Simulation summary

bare (001) surface of C54-TiSi<sub>2</sub>, Cl atom (bonded to Si, and to Ti of the surface; one of 2 alike) of intact adsorbed SiCl2, coverage 0.64 per nm² | RPBE ΔSCF on r²SCAN+rVV10 geometries (remark: not checked against measurements; the thin slab distorts; the surface is metastable, as it has a lower form; at best metastable, as a reacted form is lower) | core-level Cl 2p3/2 binding-energy shift (relative to Cl bonded to Si in gaseous SiCl2, after adding the adsorbate-free surface's work function) -2.90 eV
a free-standing (110) film of 6 cation layers cut from rutile (P42/mnm) SnO2, 2×1 cell, bare, doped with 2 Ga for Sn and 1 O vacancy per 43 Å² cell, dopants in the middle layers | LDA on r²SCAN+rVV10 geometries (remark: not checked against measurements) | solution energy (taking up β-Ga2O3 and giving off rutile SnO2) 0.869 eV per Ga | magnitude of the change on doping in the vacuum-level step 0.05 eV
bare Ta(110), ordered monolayer of the sulfonic acid C18H38O3S (R-SO3H → RSO3* + ½ H2, R = octadecyl), 4.35 molecules per nm², 1 per cell | BEEF-vdW on rev-vdW-DF2 geometries (remark: this kind of calculation missed its lab check; such changes were mostly too negative; its size may be too small, as electrons can leak through the layer) | change in work function on coating -3.25 eV
homogeneous gas-phase protolytic reaction between HfH<sub>2</sub>(CH<sub>3</sub>O)<sub>2</sub> and H<sub>2</sub> producing HfH<sub>3</sub>(CH<sub>3</sub>O) and CH<sub>3</sub>OH | PW6B95-D3(BJ)//ωB97X-D3(BJ) (remark: the same calculation in ωB97M-V missed its lab check on transition metals' reaction enthalpies) | reaction enthalpy at 298 K 199.0 kJ/mol
elimination of one CH<sub>3</sub>CH(CH<sub>2</sub>)CH<sub>3</sub> ligand from surface-bound Al(CH<sub>3</sub>CH(CH<sub>2</sub>)CH<sub>3</sub>)2(cyclopentadienyl), leaving Al(CH<sub>3</sub>CH(CH<sub>2</sub>)CH<sub>3</sub>)(cyclopentadienyl)* and CH<sub>3</sub>CH(CH<sub>2</sub>)CH<sub>3</sub>* on the Al-terminated (100) face of RuAl | optB88-vdW//rev-vdW-DF2 (remark: the same calculation in rev-vdW-DF2 missed its lab check; an adsorbate's ring lies on the surface, and has nearly left its metal) | activation barrier from the adsorbed reactant 0.72 eV
the gas-phase dissociative electron attachment e⁻ + MoCl5(NiPr2) → MoCl4(NiPr2) + Cl⁻ | B2GP-PLYP-D3(BJ)//ωB97X-D3(BJ) (remark: not checked against measurements; spin-contaminated) | thermochemical threshold energy at 0 K -2.56 eV
AlI<sub>3</sub> on η2-CuAl(001) with mixed Al/Cu termination (cell axes ordered b < c < a) | r²SCAN+rVV10//rev-vdW-DF2 (remark: the same calculation in rev-vdW-DF2 missed its lab check on binding energies) | harmonic free energy of adsorption at 10 Pa (200 °C) -1.26 eV | harmonic free energy of adsorption at 10 Pa (300 °C) -0.99 eV | harmonic free energy of adsorption at 10 Pa (400 °C) -0.73 eV
glassy Ga<sub>2</sub>O<sub>3</sub>, Ga atom (neighbours O at 1.84, 1.88 and 1.98 Å; H at 1.61 and 1.78 Å; nearest metal Ga at 3.06 Å; 1.58 Å from the defect) at an O vacancy holding two H (charge 0; as two H on metals; the missing O was bonded to 3 Ga; nearest metals Ga at 1.6 Å, Ga at 2.0 Å, Ga at 2.1 Å, Ga at 3.0 Å and Ga at 3.6 Å) | HSE06 ΔSCF on r²SCAN geometries (remark: not checked against measurements; a learned potential made the glass) | core-level Ga 2p binding-energy shift (relative to its element's mean in the defect-free film) -0.11 eV